| crystal | space group | functional | lowest optical-branch frequency at the BZ center (negative for an imaginary mode) [cm^-1] |
|---|---|---|---|
| K2MgF4 | I4/mmm | SevenNet-l3i5 (machine-learned potential) | 107.0 |